DFT results

Compound	Case	Method	Remark	Result
the reaction Ru(CH2CHCH2)2(cod)* → Ru(CH2CHCH2)(cod)* + CH2CHCH2* on Ru(0001) precovered with 7.5 NH per nm²	1.59 nm² cell, cod: 1,5-cyclooctadiene	r2SCAN+rVV10//rev-vdW-DF2	the same calculation in rev-vdW-DF2 missed its lab check on clean surfaces' barriers; the layer has a lower arrangement that the search missed	activation barrier from the adsorbed reactant 1.38 eV; energy of the transition state relative to the gas-phase reactant 0.31 eV
O vacancy with added H near the amorphous Al2O3/amorphous In3GaZn2O8 interface	1.3 Å from interface 1 on the amorphous Al2O3 side	r2SCAN	one site in one model; the defect moves or rebonds away from this site; a lower state of another sort isn't counted; a lower structure may be missing; the passivant doesn't stay bonded at the defect; binding against interstitial H probably comes from the glass's unlike sites, not an attraction; includes a wider rearrangement of the stack; not checked against measurements	binding energy (positive if bound) relative to interstitial H 5.8 Å into the amorphous Al2O3 (Fermi level at mid-gap of amorphous In3GaZn2O8) 0.70 eV
uncovered (111) face of copper	C atom (bonded to 2 H, C and Ru) of intact adsorbed RuCpEt(CO)2, coverage 1.14 × 10¹⁴ cm⁻²	RPBE ΔSCF on r2SCAN+rVV10 geometries	not checked against measurements	core-level C 1s binding-energy shift (relative to C bonded to 2 H, C and Ru in gaseous RuCpEt(CO)2, after adding the adsorbate-free surface's work function) -0.66 eV
amorphous indium gallium zinc oxide with an atomic ratio of In:Ga:Zn = 5:1:6	H atom (neighbours In at 1.96 Å (which has 5 O), In at 2.01 Å (5 O); nearest O at 2.71 and 2.88 Å) at an O vacancy holding one H (charge +1; as H on metal; the missing O was bonded to 3 In; nearest metals In at 2.1 Å, In at 2.3 Å, In at 2.5 Å, Zn at 3.4 Å and In at 3.5 Å)	HSE06 on r2SCAN geometries	such values missed their lab check, which had only other elements; a learned potential made the glass	quadrupole coupling C_Q of ²H 0.046 MHz; field-gradient asymmetry η 0.28
[Co(C2O4)(OH)(H2O)3](aq)	octahedral, singlet, ligand bound by 2 carboxyl O; ligand, in any protonation state: oxalate	ωB97M-V/SMD//B3LYP-D4 with 12 explicit outer waters	-	total intrinsic atomic orbital charge on the outer waters 0.09 e
adsorbed PH3 on silicon-terminated MoSi2(10-11) (hexagonal polymorph)	-	detailed balance with unit sticking on rev-vdW-DF2	this method missed its lab check on binding energies	log10 of the desorption rate constant in s⁻¹ (200 °C) 6.7; log10 of the desorption rate constant in s⁻¹ (300 °C) 8.4; log10 of the desorption rate constant in s⁻¹ (400 °C) 9.5
hydroxylated rutile SnO2(110) at terminal and bridging OH coverages of 4.7 and 4.7 per nm²	reaction O-H* + ZnEt2 → O-ZnEt* + C2H6 (first ligand exchange), 1.29 nm² surface cell	r2SCAN+rVV10	sensitive to the slab's thickness	length of the new Zn-O bond in the product 1.98 Å
one-electron reduction of aqueous [Cu(C4H4O5)(H2O)5] to [Cu(C4H4O5)(H2O)3]⁻ and 2 H2O	ligand, in any protonation state: L-malate	PBE0-D3(BJ)/SMD//B3LYP-D4 with no outer waters and a literature proton hydration energy	the same calculation in ωB97M-V/SMD missed its lab check; the method's mean absolute error on like measurements is 0.38 V	standard reduction potential vs SHE 0.08 V